When an O vacancy defect neighboring an Al dopant on a Si site in quartz (silicon dioxide) (P3221) (charge state +1, C1 symmetry) is calculated with PBEsol at r2SCAN's lattice, the mean distance from Al to 3 O neighbours (for the defect's Al) is 1.686 Å.